Simulation summary

Task: estimate the ωB97X-D3(BJ) result for gaseous Nb(tBu)F4⁺ (doublet, cation of: (tert-butyl)tetrafluoroniobium) (remark: the ion is at best metastable).
Answer: charge on the Nb atom from Hirshfeld population analysis (HPA) 1.24 e, Hirshfeld partial charge of the t-Bu group 0.37 e, minimum Hirshfeld charge on a single F atom -0.16 e, most positive F net atomic charge by Hirshfeld partitioning -0.15 e, spin population (Hirshfeld) of the niobium atom 0.17 and stockholder spin population of the tert-butyl ligand 0.77

Task: estimate the ωB97X-D3(BJ) result for gaseous Nb(iPr)Cl4 (name: tetrachloro(isopropyl)niobium).
Answer: charge on the Nb atom from Hirshfeld population analysis (HPA) 0.74 e, total Hirshfeld charge of the CH(CH₃)₂ moiety -0.04 e, minimum Hirshfeld charge on a single Cl atom -0.20 e and most positive Cl net atomic charge by Hirshfeld partitioning -0.15 e